First-principles data

[ωB97M-V/SMD//B3LYP-D4] transition state in the aqueous cleavage of the Si-Cl bond of Si(SiH3)3-Cl (a cluster model of silicon after a halogen's etch) by water, no further explicit waters, etchant at 1 mol/L, direct path with no adduct; at this point: Si-O forms, Si-Cl breaks and H transfer: Wiberg index of the scissile Si–Cl bond to the leaving group = 0.51, intrinsic atomic orbital (IAO) charge on the Si center = 0.39 e, IAO charge q(Cl) of the leaving atom = -0.54 e, Wiberg bond order of the Si–O bond being formed = 0.35